Computed values

formula & system & functional & remark & common logarithm of the jump frequency in s⁻¹, lowest-barrier step from H on a metal to a hydroxyl group, charge +1, 100 °C & common logarithm of the jump frequency in s⁻¹, lowest-barrier step from H on a metal to a hydroxyl group, charge +1, 250 °C & common logarithm of the jump frequency in s⁻¹, lowest-barrier step from H on a metal to a hydroxyl group, charge +1, 400 °C \\
\hline
single H atom trapped in an O vacancy in low-density amorphous InGaZnO$_4$ (5.53 g cm⁻³) & average over sites & HISS + transition-state theory with r²SCAN prefactors & a learned potential made the glass; not checked against measurements & -4.3 & 0.7 & 3.5 \\